First-principles data

With HSE12s, we obtain for a (100) film of Ba2CdB2O6 (about 8 Å thick, with Pb for the outermost Ba) a calculated E_g of 3.95 eV.
With PBEsol, we obtain for Cl15 K8 Rb4 Se1 Tl4 (space group Cm, monoclinic) a max. atomic spin moment m_s of 0.430 μ_B.